With MACE-MPA-0 (machine-learned potential), we obtain for ordered In0.4Ga0.6As (space group C2, #5) a shear modulus (Hill average) of 25.21 GPa, a Young's modulus (Hill average) of 65.77 GPa, a Poisson's ratio (Hill average) of 0.304, a Vickers hardness (empirical estimate) of 3.807 GPa, a longitudinal speed of sound in a polycrystal of 4.160 km/s and a transverse speed of sound in a polycrystal of 2.206 km/s.
With PET-OMat-S (machine-learned potential), we obtain for Si3GeCSn (space group P1, #1) a shear modulus (Hill average) of 60.02 GPa, a Young's modulus (Hill average) of 147.3 GPa, a highest zone-centre vibration of the computed cell of 714.3 cm⁻¹ and an energy of mixing from Si3Ge2Sn and Si3C2Sn in the Cm structure of -2.222 meV/atom.
With PET-MAD-S 1.6 (machine-learned potential), we obtain for the thorium scandium arsenide ThSc3As4 (space group Pm-3m, #221) a shear modulus (Hill average) of 59.59 GPa, a Young's modulus (Hill average) of 147.8 GPa, a highest zone-centre vibration of the computed cell of 241.9 cm⁻¹, an energy of mixing from ThAs and ScAs in the Fm-3m structure of 87.91 meV/atom, a Poisson's ratio (Hill average) of 0.240 and a longitudinal speed of sound in a polycrystal of 5.381 km/s.
Calculations on the manganese iron germanide Mn3Fe3Ge2 (space group Amm2, #38) with MACE-MPA-0 (machine-learned potential) yield a shear modulus (Hill average) of 58.81 GPa and a Young's modulus (Hill average) of 146.3 GPa.
Calculations on the yttrium scandium nitride YScN2 (space group C2/m, #12) with GGA-PBEsol yield a shear modulus (Hill average) of 138.8 GPa and a Young's modulus (Hill average) of 333.9 GPa.
Calculations on In4Al3GaO12 (space group R3) with MACE-MPA-0 (machine-learned potential) yield a shear modulus (Hill average) of 82.73 GPa, a Young's modulus (Hill average) of 215.7 GPa, a highest zone-centre vibration of the computed cell of 654.7 cm⁻¹, a Poisson's ratio (Hill average) of 0.304, a longitudinal speed of sound in a polycrystal of 6.969 km/s and a transverse speed of sound in a polycrystal of 3.700 km/s.
Calculations on TaZrNb2W2 (space group Pmma) with MACE-MPA-0 (machine-learned potential) yield a shear modulus (Hill average) of 66.90 GPa, a Young's modulus (Hill average) of 179.1 GPa and a highest zone-centre vibration of the computed cell of 242.4 cm⁻¹.
With SevenNet-l3i5 (machine-learned potential), we obtain for the gallium aluminum nitride Ga5AlN6 (space group Cm, #8) a shear modulus (Hill average) of 97.50 GPa, a Young's modulus (Hill average) of 246.9 GPa, a Poisson's ratio (Hill average) of 0.266, a Vickers hardness (empirical estimate) of 14.72 GPa, a longitudinal speed of sound in a polycrystal of 7.449 km/s and a transverse speed of sound in a polycrystal of 4.206 km/s.
With PET-OMAD-S (machine-learned potential), we obtain for HfZrSn2Se8 (space group C2/m) a shear modulus (Hill average) of 20.47 GPa, a Young's modulus (Hill average) of 51.46 GPa, a highest zone-centre vibration of the computed cell of 230.8 cm⁻¹ and an energy of mixing from ZrSnSe4 and HfSnSe4 in the Imma structure of 0.160 meV/atom.
Calculations on Mg2ZnHgSTe3 (space group Pmm2, #25) with PET-MAD-S 1.6 (machine-learned potential) yield a shear modulus (Hill average) of 16.68 GPa, a Young's modulus (Hill average) of 44.18 GPa, a highest zone-centre vibration of the computed cell of 325.1 cm⁻¹, an energy of mixing from Mg2Hg2STe3 and Mg2Zn2STe3 in the Pmm2 structure of -1.767 meV/atom, a Poisson's ratio (Hill average) of 0.325 and a longitudinal speed of sound in a polycrystal of 3.557 km/s.
With PET-MAD-S 1.6 (machine-learned potential), we obtain for Sc2GaAlS6 (space group Cm) a shear modulus (Hill average) of 25.15 GPa, a Young's modulus (Hill average) of 63.40 GPa and a highest zone-centre vibration of the computed cell of 450.9 cm⁻¹.
With PET-OMat-S (machine-learned potential), we obtain for ordered Al0.5Ga0.5N (space group R-3m, #166) a shear modulus (Hill average) of 155.3 GPa, a Young's modulus (Hill average) of 375.0 GPa, a Poisson's ratio (Hill average) of 0.207, a longitudinal speed of sound in a polycrystal of 8.586 km/s, a transverse speed of sound in a polycrystal of 5.217 km/s and an elastic Debye temperature of 822.8 K.